AgC₄N₃ (space group Ima2, no. 46) / r2SCAN+rVV10 / E_form 0.51 eV per atom
MgAl₂SiN₄ (space group I4̄2m, no. 121) / r²SCAN / net magnetization 0.00 μ_B/atom
cubic spinel Zn2GeO4 (space group Fd-3m), interstitial H / r2SCAN, against HSE06's band edges / defect formation energy of the +1 hydrogen interstitial at the valence band edge with respect to gaseous H₂ -1.36 eV
ScCl3 (space group P63/mmc) / r2SCAN+D4 / E_form -2.38 eV per atom [measured: ScCl3 (R-3): formation enthalpy = -925.1 kJ/mol, or -2.397 eV/atom (298 K)]
Li₂SiB₁₂C (space group Ima2, no. 46) / r²SCAN / density 2.40 g cm⁻³ / E_compound − E_competing phases 65 meV/atom / cohesive energy 5.79 eV per atom
Hf₂Ta₂O₉ (space group Ima2, no. 46) / r²SCAN / E_form -3.39 eV per atom
Ca3Pb4Se7 (space group R-3m) / HSE / theoretical direct band gap 1.62 eV
TiCuGe (space group Pnma) / r²SCAN / rigidity modulus 64.4 GPa / tensile modulus 169 GPa